formula; space group; method; gravimetric heat capacity at constant volume (298 K) [J/(g K)]
BaMg2V2O8; R-3; r2SCAN meta-GGA; 0.572
SrCa2Sb2; P-3m1; r2SCAN+rVV10; 0.293
EuSnSbO6; P312; r2SCAN meta-GGA; 0.348
beta-LaB5O9; -; r2SCAN meta-GGA; 0.582
TiTa3O6; R-3; r2SCAN+U; 0.280
BaLa2Se4; Cmcm; r2SCAN+rVV10; 0.232
SrCa2P2; P-3m1; r2SCAN+rVV10; 0.506
YCuZnP2; P3m1; r2SCAN meta-GGA; 0.409
CaMg2BiAs; P3m1; r2SCAN+rVV10; 0.315
Cs2IrOCl5; Cmcm; r2SCAN+rVV10; 0.317
La6CrGe2S14; P1; r2SCAN meta-GGA; 0.356
CsP4N7; Pnma; r2SCAN meta-GGA; 0.483
La2Se3; Pnma; r2SCAN+rVV10; 0.235
As2Te2S; R-3m; r2SCAN+rVV10; 0.276
RbCu3Se2; P-3m1; r2SCAN+rVV10; 0.329
Bi2NiGaO6; R3; r2SCAN+U; 0.321
AgCuS; Cmcm; r2SCAN meta-GGA; 0.345
Zn(N3)2; C2; r2SCAN meta-GGA; 0.772
BaMgTe2; Pnma; r2SCAN+rVV10; 0.232
SrMg2Sb2; P-3m1; r2SCAN+rVV10; 0.312
GeS2; P42/nmc; r2SCAN+rVV10; 0.479
CoMnP2O7; P1; r2SCAN+U; 0.633
Sr4As2Te; Fd-3m; r2SCAN+rVV10; 0.271
β-Ca3Al2N4; -; r2SCAN meta-GGA; 0.728